Calculated properties

[HISS] vacant O site with 2 N occupying 2 adjacent O sites, near the amorphous HfO2/amorphous In3GaZn2O8 interface, at a depth of 0.1 Å in amorphous HfO2 from interface 1 (remark: one site in one model; shallow levels aren't counted; involves a charge at which two N have bonded as N2 or its anion; the defect moves or rebonds away from this site; includes a wider rearrangement of the stack): stable defect charge at E_F − E_V = 0, with E_V that of a-In3GaZn2O8 = 6 e